Crystal & Symmetry & Method & Result \\
\hline
PbEuTeO6 & P312 & r²SCAN & net moment 0.00 μB/atom \\
Br12 Cd1 Ge5 & No. 12 & r2SCAN+rVV10 & mean electron mass 0.48 m_e \\